DFT results

* HfW3O8 (P1): PBE mean distance from W to its 7 nearest neighbours 2.095 Å